tetragonal Pb5SeTe4 (I4/mmm) was studied in PBEsol, where its a equals 4.515 angstrom, its c lattice constant equals 31.86 angstrom, its theoretical density equals 8.313 g/cm³, its average nearest-neighbor distance ⟨dNN⟩ equals 3.148 angstrom and its shortest interatomic distance equals 3.049 angstrom. rhombohedral AlN3Y2 (R3) was studied in PBE (remark: doubtful: it includes the strain energy of another functional's geometry), where its formation enthalpy equals -1.33 eV per atom. A (11-20)-oriented surface of w-boron nitride (P63mc) (5.1-Å-thick slab) was studied in PBEsol, where its valence band maximum below the vacuum level equals 6.62 eV. Within r2SCAN, tetragonal CN5Nb3Ta3 (P4mm) is found to have a formation enthalpy of -1.06 eV per atom. Within GFN1-xTB (tight binding), cubic CSi7 (P-43m) is found to have a D(E) averaged from about 0.4 eV below to about 0.4 eV above EF of 0.214 states/eV per atom, a frequency of the highest optical mode at Γ in the computed cell of 465.9 cm⁻¹ and an enthalpy of mixing ΔH_mix with respect to pure Fd-3m carbon and Fd-3m silicon of 172.7 meV/atom. Within PBE+D3, the O_N defect in tetragonal AlBN2 (P-4m2) (ε_biaxial = -1%, strain plane (001) in the ordered-cell basis, O doping level 6.25%) is found to have a net μ_spin per cell of 0.941 Bohr magnetons and a largest atomic spin magnetic moment of 0.550 Bohr magnetons. Within SCAN, Ta3NbSi4C8 (P3m1) is found to have a D(E) averaged from about 0.4 eV below to about 0.4 eV above EF of 0.220 states/eV per atom. A (11-20)-oriented surface of rhombohedral AsGaInSb (R3m) (8.6-Å-thick slab) was studied in PBEsol, where its average nearest-neighbor distance ⟨dNN⟩ equals 2.564 angstrom, its film thickness measured between the outermost atomic centers equals 7.658 angstrom and its shortest interatomic distance equals 2.464 angstrom. A (10-10)-oriented surface of trigonal MoN2Ta (P-3m1) (5.0-Å-thick slab) was studied in PBE (remark: doubtful), where its D(E) averaged from about 0.2 eV below to about 0.2 eV above EF equals 0.360 states/eV per atom. Within r2SCAN, a nanosheet of TiS3 (titanium trisulfide) is found to have a frequency of the highest optical mode at Γ in the computed cell of 575.4 cm⁻¹. Within PBE, a (010)-oriented surface of monoclinic O2SnSr (P21/m) (8.9-Å-thick slab) (remark: doubtful: it includes the strain energy of another functional's geometry) is found to have an E_surf of 0.41 J m-2. A (001)-oriented surface of tetragonal Au2Pd (I4/mmm) (11.8-Å-thick slab) was studied in PBEsol, where its D(E) averaged from about 0.2 eV below to about 0.2 eV above EF equals 0.446 states/eV per atom.